Computed values

r2SCAN-D4//ωB97X-D3(BJ) gives the gas-phase dissociative electron attachment e⁻ + SiCl3(NEtMe) → SiCl2(NEtMe)⁻ + Cl (remark: not checked against measurements) a reaction threshold energy from thermochemistry at 0 K of 2.52 eV.
HISS + transition-state theory with r2SCAN prefactors gives H interstitial in 1:1:2 (In:Ga:Zn) amorphous In-Ga-Zn oxide (independent structural model 1 with 162 atoms) (remark: a learned potential made the glass; the activation energy is too high, to judge by measurements) a diffusion activation energy of the defect (charge state +1, 100–400 °C) of 1.22 eV and a log10 of the diffusion pre-exponential factor D$_{0}$ in cm²/s, charge state +1, 100 to 400 °C of -1.7.
r2SCAN+rVV10 gives a shorted thin-film capacitor of wurtzite-structured Al$_{0.67}$Sc$_{0.33}$N(0001) with Nb-terminated NbN(111) as top and bottom electrodes (film thickness: 8 cation planes, alloy order: zigzag minority-cation chains, electrodes: rock-salt NbN strained to the film, interfaces: abrupt, single domain, plane order: tail to head of P) (remark: not checked against measurements; the electrode is strained by up to 5.0%) a layer-projected DOS at the Fermi energy, cation layer 7 of 0.012 per eV per cation and a layer-projected DOS at the Fermi energy, cation layer 8 of 0.050 per eV per cation.
r2SCAN+rVV10//rev-vdW-DF2 predicts that BH* on Rh(111) (surface cell area 1.01 nm²) (remark: the slab's lower magnetic state isn't used) has a mean reaction energy per adsorbate for forming the adlayer from BH$_{3}$(g) and H$_{2}$(g), at 1.0 nm⁻² of -2.10 eV, a mean reaction energy per adsorbate for forming the adlayer from BH$_{3}$(g) and H$_{2}$(g), at 4.0 nm⁻² of -2.10 eV, a mean reaction energy per adsorbate for forming the adlayer from BH$_{3}$(g) and H$_{2}$(g), at 6.0 nm⁻² of -2.10 eV, a mean reaction energy per adsorbate for forming the adlayer from BH$_{3}$(g) and H$_{2}$(g), at 7.9 nm⁻² of -2.09 eV, a mean reaction energy per adsorbate for forming the adlayer from BH$_{3}$(g) and H$_{2}$(g), at 9.9 nm⁻² of -2.09 eV and a mean reaction energy per adsorbate for forming the adlayer from BH$_{3}$(g) and H$_{2}$(g), at 11.9 nm⁻² of -2.08 eV.
optB88-vdW//rev-vdW-DF2 gives the reaction SiClN(CH3)2* → SiN(CH3)2* + Cl* on Si-terminated ZrSi2(021) (axes c < a < b) (remark: not checked against measurements) a reaction energy relative to isolated adsorbed species, without coadsorbate interactions of -0.73 eV.
optB88-vdW//rev-vdW-DF2 gives the reaction Al(CH3)2Cl* → Al(CH3)2* + Cl* on Al-terminated θ-CuAl2(001) precovered with 2.2 acac per nm² (1.83 nm² cell, acac: acetylacetonate) (remark: the same calculation in rev-vdW-DF2 missed its lab check on clean surfaces' barriers; the layer has a lower arrangement that the search missed; the saddle has no imaginary mode on a rigid slab; the surface itself rearranges; any barrier to entering the layer is left out) an E$_{TS}$ − E(gas-phase reactant) of -0.98 eV.
r2SCAN+rVV10 predicts that polar o-Hf$_{0.5}$Zr$_{0.5}$O$_{2}$ with 6.25% of the cations replaced by Yb and 1.56% of the O sites left vacant as compensation (0 GPa, Hf$_{15}$Zr$_{15}$Yb$_{2}$O$_{63}$ quasirandom supercell, single configuration) has an effective coordination number around O of 3.4 and a mean bond distance of O to its bonded neighbours of 2.139 Å.
HSE06 (relaxed in HSE06) gives a two-H O-vacancy complex in a-InGaZnO$_{4}$ cooled at 270×10¹² K s⁻¹ (site-averaged) (remark: a learned potential made the glass; not checked against measurements) a minimum single-hop migration barrier of H among metal sites, q = 0 of 0.91 eV and a min. single-hop barrier (2 metal-bound H → 1 metal-bound H + OH, charge 0) of 1.33 eV.
ωB97X-D3(BJ) predicts that gaseous Nb(vinyl)F4 (name: tetrafluoro(vinyl)niobium) has a widest F–Nb–F angle of 172 deg.
PBEsol on r2SCAN+rVV10 geometries gives a free-standing ZrO$_{2}$ slab (parent phase: polar orthorhombic Pca21, orientation: (111), cation layers: 5) (polar axis [001], (1×2) surface cell of 92 Å² with 3 × (OH⁻ adsorbed on the P+ surface, H⁺ on the P− surface)) (remark: not checked against measurements) a relative energy of the parent bulk polymorph, referenced to bulk monoclinic P21/c of 52.3 meV per cation.
HSE06-D3(BJ)//r2SCAN+rVV10 predicts that the reaction H* + H* → H2(g) (recombinative desorption) at the two atoms of one dimer (Ga-H and P-H) on otherwise bare GaP(001)-(2×4) with surface heterodimers (2.36 nm² surface cell) (remark: r2SCAN+rVV10 missed its lab check on barriers; a higher saddle may lie on the way; the surface rearranged as it relaxed) has an energy barrier of 1.44 eV and an E$_{a}$,rev (from adsorbed products) of 0.90 eV.
r2SCAN+rVV10 gives rutile-structured TiO$_{2}$ with 1 barium substituted for titanium and 1 missing oxygen atom per 8 formula units (lowest-energy config. found, stress = 0, SG Cm, ideal rutile axes, a ≤ b) (remark: not checked against measurements; the rutile cell is partly reconstructed; undoped rutile TiO2 comes out much too soft; includes local shifts around the defects) a polar displacement parallel to a averaged over titanium sites of 0.008 Å, a mean Ti polar displacement ⟨u$_{b}$⟩ of 0.008 Å, an average c-axis polar displacement of titanium atoms of 0.015 Å and a polarization estimated from nominal ionic charges of 6.5 μC/cm2.
PBEsol predicts that ZrO$_{2}$ (polar orthorhombic, Pca2_1) co-doped with Gd on 6.25% and Ge on 3.12% of cation sites, with charge-compensating vacancies on 1.56% of the O sublattice (0 GPa, Zr$_{29}$Gd$_{2}$GeO$_{63}$ quasirandom supercell, single configuration) (remark: not checked against measurements) has an a-axis lattice parameter of 5.258 Å, a lattice constant b of 5.075 Å and a lattice constant c of 5.100 Å.
ωB97M-V/C-PCM//B3LYP-D4 predicts that the aqueous etch step in which H2O, aided by the F⁻ ion, breaks the Ge-Si bond of the SiGe model cluster GeH$_{2}$(SiH$_{3}$)-SiH$_{3}$ (direct reaction in 1 M etchant without forming an adduct, 3 extra explicit solvent waters) (remark: this method missed its lab check; in ωB97M-V/SMD it lies below a neighboring minimum, so is no barrier from that side) has a ΔG(separated reactants → TS2) at 25 °C with 2 H transfers in TS2 of 163.5 kJ/mol.
r2SCAN+rVV10 gives Sn dopant at the coincidence-site-lattice interface between Cu(111) and two stacked graphene sheets (area per solute 0.66 nm², commensurate at 12:13 surface cells, twist angle of 16.1°, in-plane strains of -1.5% and -1.5% in the graphene) (remark: the same calculation in r2SCAN missed its lab check; an idealized interface, with no sites tried inside the graphene) a Rice-Wang change in work of separation per solute atom, solute on the Cu fracture surface (negative if embrittling) of -0.34 eV and a work of separation with solute minus that without, per area (solute on the Cu side of the fracture) of -0.08 J m-2.
r2SCAN predicts that a Ga atom (bonded to 4 O; 3.57 Å from the defect) at interstitial H (charge -1; as a hydroxyl; nearest metals Zn at 2.5 Å, Zn at 2.6 Å, Zn at 2.7 Å, Zn at 3.0 Å and Zn at 3.0 Å) in amorphous Ga-Zn oxide (Ga:Zn = 1:5) (remark: not checked against measurements; a learned potential made the glass; it may ionize in a larger cell; metals trap two of the electrons, and in HSE06 such forms are almost never as stable as charge +1; without the cell's charged background, about 0.2 eV higher per unit of positive charge; with the core hole its sign may differ) has an initial-state ΔBE(Ga 1s) vs. the Ga mean in the defect-free film of -0.17 eV and an initial-state contribution to the Ga 1s binding energy shift, referenced to the same atom with no defect present of 0.07 eV.